CuAgBiO3 in Pc
functional: DFT-r2SCAN
Debye temperature from elastic constants: 252.0 K

Bi3GaO6 in P21/c, no. 14
functional: DFT-PBEsol
Debye temperature from elastic constants: 316.0 K

La3Ir3Ga2 in Cmcm, no. 63
functional: DFT-PBEsol
Debye temperature from elastic constants: 182.9 K

HfTi3Zr4O4 in P3m1
functional: MACE-MPA-0 (machine-learned potential)
Debye temperature from elastic constants: 447.3 K

Hg4N2ICl in P63/mmc, no. 194
functional: DFT-PBEsol
Debye temperature from elastic constants: 140.3 K

RuBC in Amm2, no. 38
functional: DFT-HSE06
Debye temperature from elastic constants: 750.8 K

TiRuIrSn in Imm2, no. 44
functional: DFT-r2SCAN
Debye temperature from elastic constants: 386.8 K

SnGe5Se3S3 in Cm
functional: PET-OMat-S (machine-learned potential)
Debye temperature from elastic constants: 229.7 K

Pd3Se in Cmcm, no. 63
functional: DFT-PBEsol
Debye temperature from elastic constants: 239.2 K

LaAuO in R-3m, no. 166
functional: DFT-PBEsol
Debye temperature from elastic constants: 221.7 K

Cu2AsSe2S in Cmc21, no. 36
functional: DFT-PBEsol
Debye temperature from elastic constants: 190.8 K

Rb4AlIn3Bi4H4 in P3m1, no. 156
functional: MACE-MPA-0 (machine-learned potential)
Debye temperature from elastic constants: 142.1 K

Ga5Sb3Se3 in Pmm2, no. 25
functional: PET-OMAD-S (machine-learned potential)
Debye temperature from elastic constants: 204.0 K

Sc5GeSe5 in C2/m
functional: DFT-r2SCAN
Debye temperature from elastic constants: 382.9 K

SrRuSi2 in P21/m
functional: DFT-PBEsol
Debye temperature from elastic constants: 406.1 K

MgHgZn2Se2S2 in Cm, no. 8
functional: DFT-HSE06
Debye temperature from elastic constants: 246.0 K